First-principles data

Task: estimate the PBEsol+D3(BJ) result for CaCd2P2 (P-3m1, no. 164) (remark: doubtful: it includes the strain energy of another functional's geometry).
Answer: formation energy -0.58 eV/atom

Q: What does PET-OMAD-S (machine-learned potential) give for CsLaS2 (R-3m, no. 166)?
A: The volume is 31.4 Å³ per atom.

Q: What does LAK give for BeHgS2 (R3m) (+2.4% uniaxial strain along [0001])?
A: The volume is 20.6 Å³ per atom.

Q: What does hybrid DFT (HSE06) give for rutile tin(IV) oxide ((001) plane strained biaxially by +0.75%)?
A: The calculated Eg (direct) is 2.550 eV.
When unstrained SnO2 (tetragonal, P42/mnm) is measured, the band gap is 3.54 eV (300 K).